crystal; symmetry; theory; remark; formation enthalpy [eV atom⁻¹]; lab value
tetragonal LiLa₂AuO₂Se₂; No. 115; r2SCAN+D3(BJ)-ATM; -; -2.43; -
trigonal Al₃In₃P₄As₂; No. 156; PET-OMAD-S (machine-learned potential); -; -0.33; -
monoclinic NbOBr₂; No. 5; r2SCAN+D3(BJ)-ATM; -; -1.91; -
ZnAlAsS; R3m; MS-B86bl; -; -0.63; -
SnPt2S6; C2/m; HSE06+D3(BJ); -; -0.57; -
monoclinic In₂Ga₂Te₅Se; No. 8; r2SCAN+rVV10; doubtful: it includes the strain energy of another functional's geometry; -0.40; -
orthorhombic HfZr₂Co₃Zn₃In₃; No. 44; optB88-vdW; -; -0.18; -
Sc2HfAg; P4/mmm; hybrid DFT (HSE06); -; -0.11; -
HfTiPd2Cu2Al2; P-4m2; WC; doubtful: it includes the strain energy of another functional's geometry; -0.58; -
trigonal Cs₂BiF₆; No. 164; DFT (LDA); -; -2.67; -
cubic CsKGeCl₆; No. 216; TM; -; -1.56; -
corundum-type V₂O₃; No. 167; r2SCAN+D3(BJ)-ATM; -; -2.66; formation enthalpy -1226 kJ/mol (298 K)